With SOGGA, we obtain for F_{i}^× in rhombohedral ZnNbF6 in R-3 (32-site supercell, all Δμ = 0 relative to the elemental phases) (remark: doubtful: it includes the strain energy of another functional's geometry) a defect formation enthalpy ΔH_f of -3.84 eV.